When chalcopyrite CuInS2 in I-42d, #122 (ε_[110] = +1.5%, uniaxial) is calculated with PBEsol, the energy relative to the unstrained cell is 0.927 meV/atom and the uniaxial stress, positive in tension is 1.071 GPa.

When ordered InSe0.5S0.5 in R3m, #160 (ε_[0001] = -1.5%, uniaxial) is calculated with PBE+D3(BJ), the energy relative to the unstrained cell is 0.646 meV/atom and the uniaxial stress, positive in tension is -0.495 GPa.

We ran PBEsol on KBSi2O6 in P212121, #19 (ε_[001] = +1.5%, uniaxial) and found that its energy relative to the unstrained cell is 1.140 meV/atom and its uniaxial stress, positive in tension is 2.069 GPa.

When RuPd2Co3Si3 in Amm2 (+2.25% shear strain between [001] and [100]) is calculated with PET-OMat-S (machine-learned potential), the energy relative to the unstrained cell is 1.887 meV/atom and the shear stress is 2.121 GPa.